Ni2Sm3B2N3 (I4/mmm) / DFT-r2SCAN / V/N: 12.8 Å³/atom
Y2O2S (Immm), wavelength: 266, thickness: 1000, diameter: 30, bias: 2, gap: HSE06, bands: semilocal / a photodiode's simulation (drift-diffusion, with HSE06's gap and AMSET on r²SCAN's bands) / photodiode 3 dB bandwidth: 2.02 GHz / quantum efficiency at a wavelength of 266 nm: 28 % / bandwidth-efficiency product: 0.57 GHz / photodiode saturation current density: 837.9 A/cm²
WCdCu2O6 (Pbca) / r²SCAN+U / formation energy per atom: -1.47 eV atom⁻¹
V2NiO6 (C2/c) / r²SCAN+U (remark: the magnetic order is undecided) / highest magnetic moment on any atom: 1.70 μ_B / net magnetization: 0.20 T / energy of the lowest non-ferromagnetic order relative to the ferromagnetic state: 0.0 meV per magnetic atom
PtZnCu2O4 (Cmmm) / r²SCANh / calculated bandgap energy: 1.83 eV
Li3B2C6 (P6/mmm) / DFT-r2SCAN / bulk elastic modulus: 170 GPa
β-As2Te3 (R-3m), temperature: 600, bands: hse06, carriers: electrons, doping: 19 / perturbation theory (r²SCAN) / ε∞ used in AMSET: 49.4
BiSnCs (Cmc21) / DFT-r2SCAN / formation energy per atom: -0.39 eV atom⁻¹
3C-RuBaO3, (211) facet / DFT-r2SCAN / specific surface energy: 1.22 J/m2
BiAsTe3 (R3m), temperature: 600, bands: hse06, carriers: holes, doping: 19 / phonons at Γ and the response to a field (r²SCAN+rVV10) / total (electronic + ionic) dielectric constant passed to AMSET: 208.8 / effective polar-mode energy Epo: 18 meV
AlBe2CdCuTe5 (P1), temperature: 300 / Boltzmann equation in r²SCAN+rVV10 / direction-averaged lattice thermal conductivity κL at 300 K from dispersion-corrected r2SCAN: 7.2 W/(m·K) / smallest eigenvalue of the κL tensor at 300 K (r2SCAN-BTE): 7.02 W/(m·K) / anisotropy factor κ_lat(max)/κ_lat(min) at T = 300 K from the BTE with the r2SCAN meta-GGA: 1.07 / mean relative phonon linewidth at 300 K (BTE, r2SCAN): 1.05 % / fractional contribution of intermode tunnelling to κph at T = 300 K from the phonon Boltzmann equation in r2SCAN: 0.72 %
OsAsS (P21) / r²SCAN+rVV10 / magnetic moment: 0.00 μB/atom
chalcopyrite CuAlS2 (I-42d), carriers: electrons / a thermal average over PBEsol's bands (fitted to HSE06's) / electron conductivity mass m*c from the HSE06 band structure: 0.364 m0
CsMg6Al5Te14 (P1) / DFT-r2SCAN / energy relative to competing phases: -4 meV atom⁻¹
Mg2Mn(CN2)3 (P-3m1) / DFT-r2SCAN / formation energy per atom: -0.60 eV atom⁻¹
Al4GeO8 (P-4m2) / DFT-HSE06 / calculated lowest direct bandgap: 5.75 eV / calculated E_gap with SO coupling: 5.75 eV
TiAlCaN3 (P21) / DFT-HSE06 / calculated bandgap energy: 4.02 eV
MnSi3P5 (P1) / DFT-r2SCAN / theoretical density: 3.43 g cm⁻³ / energy relative to competing phases: 61 meV atom⁻¹
SbAs3O6 (P4332) / DFT-HSE06 / magnetic moment: 0.00 μB/atom
Al4Zr2Ho3 (P63/mcm) / r²SCAN, for the best-conducting or the mean polarisation (remark: above a zero of ε1 at 0.36 eV that is too damped to count) / lowest plasmon energy for the most conductive or the average polarisation: 14.75 eV
NbTiLa2O3N3 (P21), (101) facet / DFT-r2SCAN / specific surface energy: 1.40 J/m2
MgSiN2 (P41212) / DFT-r2SCAN / electronic part of the relative permittivity at the r²SCAN level: 4.02
TaHfCN (P-3m1) / DFT-r2SCAN / G: 185 GPa / tensile modulus: 458 GPa
BiCl3 (R-3c) / DFT-r2SCAN / bulk elastic modulus: 19 GPa
CoAsTe (P213), (110) facet, no spin / r²SCAN+rVV10 / specific surface energy: 1.41 J/m2
SrCs2GeO4 (P21/c), temperature: 300 / Boltzmann equation in PET-MAD, on a structure that the potential relaxed and DFT didn't / direction-averaged lattice thermal conductivity at 300 K from the phonon BTE with a machine-learning interatomic potential: 0.76 W/(m·K) / κL along the highest-κL direction (BTE, MLIP, 300 K): 0.80 W/(m·K) / lowest principal lattice thermal conductivity (LTC) at 300 K from a phonon BTE calculation with a machine learning potential (MLP): 0.74 W/(m·K) / κL,max/κL,min at 300 K (MLIP, BTE): 1.09 / MLIP-BTE average κ_lat at 300 K with no isotope scattering: 0.76 W/(m·K) / average phonon broadening relative to mode frequency at 300 K from the BTE with a machine-learning force field: 4.53 %
V4Ta2O9 (P-3c1) / DFT-HSE06 / calculated bandgap energy: 2.25 eV
Al4Be4C2Se3S3 (Pmm2) / DFT-r2SCAN / theoretical density: 3.30 g cm⁻³ / energy relative to competing phases: 37 meV atom⁻¹ / cohesive energy: 4.65 eV atom⁻¹
Cu3RbSe2 (C2/m) / r²SCAN+rVV10 / magnetic moment: 0.00 μB/atom
La2Ca2Li12Te3 (P4/nmm), (001) facet / DFT-r2SCAN / specific surface energy: 0.36 J/m2
MnSiN2 (I-42d) / DFT-r2SCAN / magnetic moment: 0.00 μB/atom
YPSe4 (P-1), (01-1) surface / r²SCAN+rVV10 / specific surface energy: 0.19 J/m2